Calculated properties

La2Te2O12S2 in P2_1/c by r2SCAN+rVV10 => ρ_calc 4.96 g/cc, energy above the lowest-energy combination of other phases 41 meV/atom, atomisation energy per atom 5.12 eV/atom
Ti5O7 in C2/m, (010) surface by r2SCAN => work function 2.6 eV